Task: estimate the rev-vdW-DF2 result for the Si/Ti-terminated (131) surface of C54-type TiSi2 containing one Cl-on-Ti point defect 2.8 Å deep (axes a < b < c, Cl relaxes off the site) (remark: metastable, as a structure with a displaced host atom lies over 1 eV lower).
Answer: height of the chlorine atom over the uppermost atoms of the pristine surface -1.88 angstrom, Δr(Cl) relative to the lattice site 1.00 angstrom, nearest Cl–Si separation 2.38 angstrom, nearest Cl–Ti separation 2.39 angstrom, Bader charge on Cl -0.77 e and max. host atom displacement 1.16 angstrom

Task: estimate the rev-vdW-DF2 result for chlorine incorporated at one Al lattice site 4.0 Å beneath the Al3Ti(110) surface (Al-terminated).
Answer: height of the chlorine atom over the uppermost atoms of the pristine surface -3.96 angstrom, Δr(Cl) relative to the lattice site 0.00 angstrom, nearest Cl–Ti separation 2.48 angstrom, nearest Cl–Al separation 2.99 angstrom, Bader charge on Cl -0.99 e and max. host atom displacement 0.23 angstrom

Task: estimate the rev-vdW-DF2 result for one Cl atom in Ru(10-10) (substitutional site, top surface layer) (Cl relaxes off the site) (remark: metastable, as the impurity lies lower away from the site).
Answer: height of the chlorine atom over the uppermost atoms of the pristine surface 1.45 angstrom, Δr(Cl) relative to the lattice site 2.13 angstrom, nearest Cl–Ru separation 2.34 angstrom, Bader charge on Cl -0.44 e and max. host atom displacement 0.12 angstrom

Q: What does rev-vdW-DF2 give for one Cl atom in W(110) (substitutional site, top surface layer) (Cl relaxes off the site)?
A: The height of the chlorine atom over the uppermost atoms of the pristine surface is 1.52 angstrom, the Δr(Cl) relative to the lattice site is 2.02 angstrom, the nearest Cl–W separation is 2.45 angstrom, the Bader charge on Cl is -0.61 e and the max. host atom displacement is 0.09 angstrom.